Formula & Symmetry & System & Method & Remark & Result \\
\hline
YBiO$_{4}$ & P2/c & hole transport & HSE06 + spin-orbit coupling & - & Seebeck coefficient at 900 K (doping 1e+18 per cm³) 833 μV/K; Seebeck coefficient at 900 K (doping 1e+19 per cm³) 635 μV/K; Seebeck coefficient at 900 K (doping 1e+20 per cm³) 438 μV/K; Seebeck coefficient at 900 K (doping 1e+21 per cm³) 250 μV/K \\
Cd$_{2}$SnGeP$_{4}$ & I-4 & - & DFT-r2SCAN & - & highest polar longitudinal frequency 377 cm-1 \\
ZrOS & P213 & at 600 K & DFT-r2SCAN & - & cubic forces at classical thermal displacements percent of harmonic 19; four phonon percent of heat carrying phonons scattering 6; tunnelling percent of conductivity 6 \\
C$_{4}$H$_{5}$LiO$_{6}$ & P2$_{1}$ & - & r2SCAN+rVV10 & - & highest phonon frequency 3463 cm-1; highest longitudinal phonon frequency at gamma 3463 cm-1; mean phonon frequency 989 cm-1; Debye temperature of the mean phonon frequency 1898 K; widest phonon gap 1070 cm-1; zero point energy 184.0 meV/atom \\
Rb$_{2}$GeSi$_{3}$O$_{9}$ & P6$_{3}$/m & electrons in the conduction band & r2SCAN + spin-orbit coupling & - & highest power factor over relaxation time (300 K) 2.8 ×10¹⁰ W/(m K² s); highest power factor over relaxation time (600 K) 7.5 ×10¹⁰ W/(m K² s); highest power factor over relaxation time (900 K) 14 ×10¹⁰ W/(m K² s) \\
Na$_{2}$CuAs & Cmcm & 300 K & DFT-r2SCAN & - & lattice thermal conductivity (a) 1.8 W/(m K); lattice thermal conductivity (b) 1.9 W/(m K); lattice thermal conductivity (c) 2.8 W/(m K) \\
GaPTeSe3 & P1 & - & DFT-HSE06 & - & electronic permittivity 7.07; refractive index 2.66; birefringence 0.131; reflectance below the gap 0.206; electronic polarisability 26.4 Å³ per formula unit \\
NaSH & P2$_{1}$/m & hole transport & r2SCAN + spin-orbit coupling & - & Seebeck coefficient at 300 K (doping 1e+18 per cm³) 679 μV/K; Seebeck coefficient at 300 K (doping 1e+19 per cm³) 482 μV/K; Seebeck coefficient at 300 K (doping 1e+20 per cm³) 291 μV/K; Seebeck coefficient at 300 K (doping 1e+21 per cm³) 130 μV/K \\
BaLa2Ta2N6 & I4/mmm & at 300 K & DFT-r2SCAN & - & median speed (heat carriers along the best direction) 2.6 km/s; median lifetime (heat carriers along the best direction) 6.0 ps \\
BiMg2ScO6 & R3 & at 300 K & DFT-r2SCAN & - & cubic forces at classical thermal displacements percent of harmonic 15; four phonon percent of heat carrying phonons scattering 3; tunnelling percent of conductivity 3 \\
Ti$_{2}$FePtSb$_{2}$ & I-42d & 300 K & DFT-r2SCAN & - & frequency below which heat is carried in 100 nm grains (50%) 71 cm-1; frequency below which heat is carried in 100 nm grains (90%) 176 cm-1 \\
Sr$_{3}$MgPtO$_{6}$ & R-3c & hole transport & HSE06 + spin-orbit coupling & The holes are so heavy that they may hop rather than move in bands, which the calculation assumes & Seebeck coefficient at 600 K (doping 1e+18 per cm³) 781 μV/K; Seebeck coefficient at 600 K (doping 1e+19 per cm³) 583 μV/K; Seebeck coefficient at 600 K (doping 1e+20 per cm³) 384 μV/K; Seebeck coefficient at 600 K (doping 1e+21 per cm³) 181 μV/K \\